Computed values

formula & symmetry & system & method & remark & result & lab value \\
\hline
LaCoN3 & C2/m & neutral F interstitial, 30-atom cell, from the pure elements & MS1 & doubtful: it includes the strain energy of another functional's geometry & energy of formation -3.84 eV & - \\
ZnV$_2$N & R$\bar{3}$m, rhombohedral & - & LDA (VWN) & - & D(E) averaged from about 0.4 eV below to about 0.4 eV above E$_F$ 0.707 states/eV per atom & - \\
NiPt$_3$Fe$_2$ & P4/mmm, tetragonal & - & PBEsol & - & D(E) averaged from about 0.2 eV below to about 0.2 eV above E$_F$ 1.062 states/eV per atom; electron spin polarization in an energy window around E$_F$ -25.84 %; largest local magnetic moment (spin contribution) 2.888 μB & - \\
Bi2S3 & R-3c & - & HSE12 & - & calculated minimum vertical band gap 2.251 eV & Bi2S3 (Pnma): smallest direct gap 1.7 eV (electrodeposited film) \\
(100)-oriented PbKF$_2$Br surface & Cmcm, orthorhombic & 11.9 Å slab & HSE06 & - & γ$_{surf}$ 0.27 J m-2 & - \\
In2Sb2SeS & Pm & - & vdW-DF-C09 & - & calculated band gap E$_g$ 0.87 eV & - \\
Zr$_3$Pb$_2$BaO$_9$ & C2, monoclinic & - & TASK & doubtful & hole conductivity effective mass (directional harmonic mean) 1.713 m0 & - \\
Ga$_2$ZnMg$_5$ & P6$_3$/mmc, hexagonal & Au replacing Mg (AuMg) (4-fold site), 1 of 30 replaced & PET-MAD-S 1.6 (machine-learned potential) & - & substitution energy -0.89 eV & - \\
CdGeAsP & P1, triclinic & - & PBEsol & - & volume per atom 24.1 Å³ per atom & - \\
Sn$_3$SiGe & Imma, orthorhombic & - & LDA & - & D(E) averaged from about 0.4 eV below to about 0.4 eV above E$_F$ 0.092 states/eV per atom; excess enthalpy over a mechanical mixture of Imma Sn$_3$Si$_2$ and Imma Sn$_3$Ge$_2$ 4.939 meV per atom & - \\
CsH$_2$I & Pmmn, orthorhombic & Cl replacing I (ClI), 1 of 8 replaced & WC & doubtful: it includes the strain energy of another functional's geometry & substitution energy -0.61 eV & - \\
(100)-oriented NiLaGe$_3$ surface & I4mm, tetragonal & 4.4 Å slab & PBEsol & - & work function Φ 4.24 eV & - \\
Mg2Ge2PSb2As & C2 & - & PBEsol+D3 & - & hole conductivity effective mass (directional harmonic mean) 0.112 m0; excess enthalpy over a mechanical mixture of C2 Mg$_2$Ge$_2$PAs$_3$ and C2 Mg$_2$Ge$_2$PSb$_3$ 19.30 meV per atom & - \\
(11$\bar{2}$0)-oriented Al$_4$Cu$_2$Ni$_3$Pt surface & P3m1, trigonal & 4.0 Å slab & r²SCAN & - & D(E) averaged from about 0.2 eV below to about 0.2 eV above E$_F$ 0.562 states/eV per atom & - \\
PtFeSc$_2$ & - & (110) film, slab thickness of about 11 Å & HSE06 & - & net magnetic moment μ 0.31 μ_B/atom & - \\
MgTi4N5 & Immm & (010) surface, 8.4 Å film & HSE06 & - & calculated band gap E$_g$ 0.00 eV & - \\